DD-r²SCAN predicts that a silicon substitutional on hafnium complexed with a carbon substitutional on oxygen (Si(Hf)–C(O)) in monoclinic hafnium oxide (space group P21/c, no. 14) (at the O site with 3 Hf neighbors (average distance 2.08 Å), spin moment 1 μB in the +3 charge state and 0 μB in the +2 charge state) (remark: it has rearranged away from the named sites; such values missed their lab check) has a 0 K emission peak width (FWHM) for capture of a CBM electron by the +3 charge state of 0.57 eV.